Crystal, System, Theory, Remark, Result
Ba-doped monoclinic Hf0.5Zr0.5O2 (P21/c) with Ba on 3.12% of cation sites and charge-compensating vacancies on 1.56% of O sites, "in-plane lattice fixed to the polar phase's (111) plane at +2% biaxial strain, most stable orientation of this phase, one Zr16Hf15BaO63 special quasirandom structure", r²SCAN+rVV10, not checked against measurements, shortest edge of the pseudocubic cell 4.968 Å; middle edge of the pseudocubic cell 5.138 Å; longest edge of the pseudocubic cell 5.331 Å
"ZrO2:In (Pca2₁, 6.25% cation-site substitution, 1.56% of O sites vacant for charge balance)", "σ = 0, Zr30In2O63 SQS (one configuration), monodomain, direction 1 = longest axis, direction 3 = +P defined from the fluorite structure", PBEsol, not checked against measurements, elastic constant C11 348 GPa; elastic constant C22 365 GPa; elastic constant C33 365 GPa; elastic constant C23 127 GPa; elastic constant C13 113 GPa; elastic constant C12 143 GPa